DFT results

HP1-S2Si, under 8 GPa by r2SCAN+D3(BJ) -> lowest optical phonon at the zone centre (negative if imaginary) 106.7 cm⁻¹